At the HSE06+rVV10 on r2SCAN+rVV10 geometries level, lone Cr adatom on a suspended 1H-MoS₂ sheet, one layer thick, strained 4% in biaxial tension, with two nearest S vacancies on opposite surfaces (adsorption geometry, 79-atom sheet under periodic boundary conditions) shows a top filled electronic level, measured from the vacuum level on the side where the atom sits of -5.89 eV and a lowest unoccupied eigenvalue aligned to the electrostatic vacuum potential on the atom's side of -4.78 eV.
At the HSE06+rVV10 on r2SCAN+rVV10 geometries level, one Cd atom on defect-free freestanding single-layer 1T-HfS₂ (adsorption geometry, 48-atom sheet under periodic boundary conditions) shows a top filled electronic level, measured from the vacuum level on the side where the atom sits of -5.72 eV and a lowest unoccupied eigenvalue aligned to the electrostatic vacuum potential on the atom's side of -4.88 eV.
At the r2SCAN+rVV10 level, Sn adatom on a free-standing 1H-WSe₂ monolayer with two neighbouring V_Se2 column vacancies, top and bottom Se missing in each (adsorption geometry, 77-atom sheet under periodic boundary conditions) shows a top filled electronic level, measured from the vacuum level on the side where the atom sits of -5.34 eV and a lowest unoccupied eigenvalue aligned to the electrostatic vacuum potential on the atom's side of -4.58 eV.
At the HSE06+rVV10 on r2SCAN+rVV10 geometries level, one Nb atom on substrate-free monolayer 1H-MoTe₂ with one vacant Mo site (adsorption geometry, 62-atom sheet under periodic boundary conditions) shows a top filled electronic level, measured from the vacuum level on the side where the atom sits of -4.94 eV and a lowest unoccupied eigenvalue aligned to the electrostatic vacuum potential on the atom's side of -4.25 eV.
According to HSE06+rVV10 on r2SCAN+rVV10 geometries, Cd/1H-MoTe₂ free-standing monolayer with one Te2 double vacancy, both Te atoms of a column removed (one Cd atom) (adsorption geometry, 61-atom sheet under periodic boundary conditions) has a top filled electronic level, measured from the vacuum level on the side where the atom sits of -4.88 eV and a lowest unoccupied eigenvalue aligned to the electrostatic vacuum potential on the atom's side of -3.97 eV.
According to r2SCAN+rVV10, single Sc atom on freestanding monolayer 1H-WSe₂ with one W and its six coordinating Se atoms removed (adsorption geometry, 74-atom sheet under periodic boundary conditions) has a top filled electronic level, measured from the vacuum level on the side where the atom sits of -5.04 eV and a lowest unoccupied eigenvalue aligned to the electrostatic vacuum potential on the atom's side of -4.69 eV.
At the HSE06+rVV10 on r2SCAN+rVV10 geometries level, Sc single atom + 2 V_S (adjacent, both top layer) in free-standing 1H-WS₂ monolayer (landing site when arriving from above, periodic 79-atom sheet) shows a top filled electronic level, measured from the vacuum level on the side where the atom sits of -5.29 eV and a lowest unoccupied eigenvalue aligned to the electrostatic vacuum potential on the atom's side of -4.12 eV.
According to HSE06+rVV10 on r2SCAN+rVV10 geometries, lone Au adatom on a suspended 1H-MoS₂ sheet, one layer thick, strained 6% in biaxial tension, with two nearest S vacancies on opposite surfaces (adsorption geometry, 79-atom sheet under periodic boundary conditions) has a top filled electronic level, measured from the vacuum level on the side where the atom sits of -6.01 eV and a lowest unoccupied eigenvalue aligned to the electrostatic vacuum potential on the atom's side of -5.24 eV.
At the r2SCAN+rVV10 level, single Sc atom on free-standing ML 1T-HfSe₂ with a top-bottom Se vacancy pair at the shortest possible separation (adsorption geometry, 46-atom sheet under periodic boundary conditions) (remark: the spin state depends on the k-mesh) shows a top filled electronic level, measured from the vacuum level on the side where the atom sits of -4.44 eV and a lowest unoccupied eigenvalue aligned to the electrostatic vacuum potential on the atom's side of -4.34 eV.
At the HSE06+rVV10 on r2SCAN+rVV10 geometries level, one Nb atom on free-standing monolayer 1H-MoS2 with Re in place of one Mo (where it lands, in a periodic sheet of 81 atoms) shows a top filled electronic level, measured from the vacuum level on the side where the atom sits of -4.80 eV and a lowest unoccupied eigenvalue aligned to the electrostatic vacuum potential on the atom's side of -3.86 eV.
According to HSE06+rVV10 on r2SCAN+rVV10 geometries, one Ga atom on free-standing monolayer 1H-MoSe2 with one Mo vacancy (where it lands, in a periodic sheet of 80 atoms) has a top filled electronic level, measured from the vacuum level on the side where the atom sits of -5.71 eV and a lowest unoccupied eigenvalue aligned to the electrostatic vacuum potential on the atom's side of -4.65 eV.
At the HSE06+rVV10 on r2SCAN+rVV10 geometries level, one Pb atom on a free-standing octahedral (1T) ZrS₂ monolayer missing one S atom from its upper face (landing site when arriving from above, periodic 47-atom sheet) (remark: the spin state depends on the k-mesh) shows a top filled electronic level, measured from the vacuum level on the side where the atom sits of -5.06 eV and a lowest unoccupied eigenvalue aligned to the electrostatic vacuum potential on the atom's side of -4.77 eV.